Simulation summary

According to r2SCAN ΔSCF on r2SCAN+rVV10 geometries, a surface O atom (bonded to H, and to C of the adsorbate; 0.2 Å below the adsorbate-free surface's top heavy atom) beside reacted CF2 (turned into CH2F2O (with H2O from the slab, with no bond to the surface)) on amorphous Al₂O₃ surface with OH at an areal density of 7.2 nm⁻² (coverage 0.90 × 10¹⁴ cm⁻²) (remark: its lab check passed, but had no case like this; one small patch, and a learned potential made the glass; the surface is metastable, as it has a lower form; other products may be lower) has a BE(O 1s) relative to E_vac of the surface prior to adsorption (single-line experimental calibration) of 540.55 eV, an O 1s relative binding energy (substrate line set to zero) of 4.52 eV, an initial-state contribution to the substrate-referenced oxygen 1s binding-energy shift of 3.19 eV and a final-state contribution to the O 1s core-level shift relative to the substrate peak of 1.33 eV. According to RPBE//rev-vdW-DF2, CH₂C(O)CHCHCHC* → CH₂C(O)CCHCHC* + H* on Rh(211) (remark: not checked against measurements) has an energy change of the surface reaction, each species adsorbed on its own of -0.03 eV. According to DD-RSH-CAM, B replacing In in GaInZnO₄ (R3m) has a B–O nearest-neighbour bond length for charge +2 of 1.48 Å, an off-centre displacement of the B atom at charge +2 of 0.76 Å, a B–O nearest-neighbour bond length for charge 0 of 1.41 Å and an off-centre displacement of the B atom at charge 0 of 1.04 Å. According to PBE0-D3(BJ)//ωB97X-D3(BJ), an intermediate in the gas-phase formation of ScCl₂I and AlClI₂ from ScCl₃ and AlI₃ via ligand exchange (singlet state, after bond formation but before bond cleavage) (remark: not checked against measurements) has an enthalpy relative to the separated reactants at 298 K of -153.8 kJ mol⁻¹. According to PBE0-D3(BJ), the gas-phase reaction AlCl2(NHiPr) → AlCl2 + NHiPr (remark: not checked against measurements) has an enthalpy of bond dissociation at 298 K of 400.6 kJ mol⁻¹ and a ΔrS(298 K, 1 bar) of 192 J/(mol K). According to RPBE on rescaled r2SCAN geometries, a free-standing 0.6 nm thick (001) film of PtSi (Pnma) (8 atomic layers, both faces Si-terminated and cut 0.66 Å above the next Pt layer) has a Fermi-level DOS per atom of 0.451 states/(eV atom). According to HSE06, a Si dangling bond (backed by two Si and one O) with added Br near the interface of HfO2/SiO2 on Si(001) (distance from interface 1 0.6 Å, within Si, upper (001) face adjoining SiO₂) (remark: one site in one model; shallow levels aren't counted; a lower structure may be missing) has a defect charge stable across the Si bandgap of 0.00 e. At the transition-state theory on r2SCAN+rVV10 level, an individual W ad-atom on W(110) whose topmost layer has one in four atoms replaced by Pd (remark: not checked against measurements; the added element's arrangement is assumed) shows a Γ_hop per path in the easiest direction at 25 °C of 8.3e-13 s⁻¹, a Γ_hop per path in the easiest direction at 100 °C of 6.5e-08 s⁻¹, a Γ_hop per path in the easiest direction at 250 °C of 0.025 s⁻¹ and a Γ_hop per path in the easiest direction at 400 °C of 31 s⁻¹. According to LDA, NdScO₃ (perovskite) (orthorhombic Pnma, fully relaxed, pseudocubic setting with a ≤ b ≤ c) (remark: this method missed its lab check) has a length of lattice vector a of 3.946 Å, a unit cell parameter b of 3.969 Å, a c-axis length of 3.969 Å and a volume per f.u. of 62.10 Å³. According to PBE0-D3(BJ), the gas-phase reaction SnCl3(NHEt) → SnCl3(NH2) + C2H4 has a size of the imaginary frequency along the reaction coordinate at the transition state of 1223 1/cm, a breaking C-H bond length in the transition state of 1.681 Å, a breaking N-C bond length in the transition state of 1.539 Å and a forming N-H bond length in the transition state of 1.159 Å. At the r2SCAN level, an O atom (bonded to 2 In and 2 Zn; 3.22 Å from the defect) at interstitial H (charge +1; as a hydroxyl; nearest metals Zn at 2.4 Å, Zn at 2.5 Å, Zn at 2.5 Å, Zn at 2.5 Å and In at 2.6 Å) in amorphous In-Zn oxide (In:Zn = 1:3) (remark: not checked against measurements; a learned potential made the glass; without the cell's charged background, about 0.2 eV higher per unit of positive charge; with the core hole its sign may differ) shows an initial-state O 1s core-level binding energy shift relative to the O average in the defect-free film of 0.37 eV and an O 1s binding energy shift in the initial-state approximation, relative to the same atom without the defect of 0.19 eV. At the HSE06 on r2SCAN+rVV10 geometries level, GaN (wurtzite), Gd content 50% of cation sites (σ = 0, Ga₂₄Gd₂₄N₄₈ SQS (one configuration), lowest path found for P reversal of 48 f.u., no constraint on the path) (remark: 4f levels left out) shows a theoretical energy gap (at the transition state) of 2.56 eV. According to r2SCAN, the Si monovacancy on the mixed Si–Zr termination of C49-type ZrSi₂(001) (ideal bulk-truncated surface) (remark: this method missed its lab check on pure metals' adatoms; this ideal face wouldn't be stable in equilibrium) has a migration energy barrier in the [100] direction of 0.98 eV, a Q∥ (E_f + Em) for diffusion parallel to [100], stoichiometric crystal at 300 °C of 1.87 eV and an Em along [100] (from the lowest metastable state on the path) of 0.59 eV. At the r2SCAN + SOC level, V₃GeN (Cmcm) (r2SCAN-relaxed structure, a < c < b) (remark: a lower, magnetic state may exist) shows a ⟨vF⟩ of 2.92 ×10⁵ m/s. According to RPBE, substitutional Mg next to a monovacancy in body-centered cubic Mo (lowest-energy state along the hop path) (remark: a rival form or path lies close; the same calculation in PBEsol missed its lab check) has a P_min, lowest principal value of the elastic dipole tensor Pij (P > 0 for expansion) of -8.6 eV, an intermediate eigenvalue of the elastic dipole tensor (positive for lattice expansion) of -4.7 eV and a highest principal component of the elastic dipole tensor, P_max (positive for expansion of the host) of -4.7 eV. At the r2SCAN+rVV10 level, bis(ethylcyclopentadienyl)ruthenium adsorbed on a full inhibitor layer of aniline (bound by aniline + OH* → C6H6N* + H2O; 2.3 per nm²), less one molecule per cell, on m-ZrO₂(-111) hydroxylated with 4.5 bridging OH nm⁻² (1.33 nm² supercell) (remark: not checked against measurements) shows a molecular adsorption energy (negative if bound) of -1.20 eV. At the ωB97M-V//ωB97X-D3(BJ) level, the gas-phase dissociative electron attachment e⁻ + WEtF5 → WF5 + C2H5⁻ (remark: not checked against measurements) shows an Eth (thermochemical, 0 K) of 2.09 eV. At the HSE06 level, an interstitial Pt atom in alpha-quartz SiO₂ (charge +1, spin 1/2, about C2 symmetry, nucleus: Pt with 2 O at 2.05 Å, part of the defect and with the most spin) shows a Voronoi spin population of the atom of 0.785 electrons, a spin-up minus spin-down s occupation in the atom's PAW sphere of 0.079 electrons, an atomic p spin population ρp (PAW sphere) of 0.002 electrons and a d-orbital spin population in the atom's PAW sphere of 0.611 electrons. According to r2SCAN+rVV10//PBE0-D3(BJ), the gas-phase reaction Zr(CH3)2Cp2 → Zr(CH2)Cp2 + CH4 (remark: the same calculation in ωB97M-V missed its lab check on main-group barriers; the saddle lies below the separated products) has a one-step enthalpy of activation, 298 K of 149.5 kJ mol⁻¹. According to r2SCAN + T-matrix and Boltzmann transport, Si replacing Hf in monoclinic HfO₂ (defect charge -2, conc. 1E20 cm-3, w/o free-carrier scattering, directional avg.) (remark: this method missed its lab check on dopants that give free carriers; the defect's scattering is probably a little low; the host's anharmonic force constants fit less well than usual) has a lattice thermal conductivity suppression (1 − κL/κL,0) at 300 K of 19 % and a 1/κ_defective − 1/κ_pristine at 300 K of 18 m K/kW. At the LDA level, perovskite LaScO3 (stress-free, space group Pnma, pseudocubic axes a ≤ b ≤ c) (remark: this method missed its lab check) shows a length of lattice vector a of 3.982 Å, a unit cell parameter b of 3.999 Å, a c-axis length of 3.999 Å and a volume per f.u. of 63.66 Å³. At the RPBE//rev-vdW-DF2 level, the reaction Ir(acac)* + H* → Ir* + Hacac* on Ir(211) (Hacac: acetylacetone (enol), acac: acetylacetonate) (remark: this method puts whole depositions too far uphill) shows an energy change of the surface reaction, each species adsorbed on its own of 0.46 eV. At the ωB97M-V//ωB97X-D3(BJ) level, gaseous TaCl4(OEt) (name: tetrachloro(ethoxo)tantalum) shows a change in cation energy upon geometry optimization from the neutral structure of -1.14 eV and an E(anion//anion) − E(anion//neutral) of -0.29 eV. At the HSE06 (relaxed in HSE06) level, vacant O site in amorphous Ga₂O₃ (sample #8 (180 atoms), Fermi level at the CBM, relative to ½O₂) (remark: a learned potential made the glass; not checked against measurements) shows a formation energy of the energetically most favourable site, charge +2 of 4.28 eV and a formation energy of the energetically most favourable site, charge 0 of 2.84 eV.